We ran r²SCAN+SOC on Ag4Au3 (space group Immm, orthorhombic) (uniaxially strained by +3.6% along [010]) and found that its electronic DOS in a window of about ±0.2 eV centered on the Fermi energy is 0.238 states/eV per atom, its strain energy Es is 4.221 meV/atom and its σ_uniaxial (tensile > 0) is 2.238 GPa.
We ran PET-OMAD-S (machine-learned potential) on AlIn3SbN3 (space group Pmm2, orthorhombic) and found that its B0 is 99 GPa.
When SnSrK2S4 (space group I-42m, tetragonal) ((001) in-plane biaxial strain of -4.5%, no out-of-plane cell relaxation) is calculated with r2SCAN, the wavenumber of the lowest-lying optical phonon at the Brillouin zone centre (negative if imaginary) is 78.26 cm^-1, the mean electronic dielectric constant ε∞ is 4.513, the mean long-wavelength refractive index is 2.124 and the ne − no is 0.069.
When AgPd2Hf (space group P4/mmm, tetragonal) is calculated with TM, the mean atomic volume is 16.4 A^3/atom.
When Hg4CdSeS2Te2 (space group Cm, monoclinic) is calculated with PBEsol, the transverse sound velocity vt of the polycrystalline aggregate is 1.399 km/s and the elastic-constant Debye temperature TD is 152.1 K.
When Y2CS (space group R3m, rhombohedral) is calculated with WC (remark: doubtful: it includes the strain energy of another functional's geometry), the enthalpy of formation is -1.39 eV atom⁻¹.
We ran PBEsol on Mg2SiTe4 (space group I-42m, tetragonal) and found that its CBM effective mass is 0.63 m_0.
When W2InScO8 (space group P-3m1, trigonal) is calculated with CAM-B3LYP, the theoretical minimum direct energy gap is 7.557 eV.